Within r²SCAN+rVV10, rhombohedral cesium germanium chloride [R3m] is found to have an ε(0) of 11.
the sodium calcium antimonide Na4CaSb2 [R-3m] was studied in r²SCAN+rVV10, where its ε(0) equals 16.
Within r2SCAN, Mg2LiIO6 [R3] is found to have an ε(0) of 9.
the silver telluride Ag2Te3 [P2_12_12] was studied in r²SCAN+rVV10, where its ε(0) equals 21.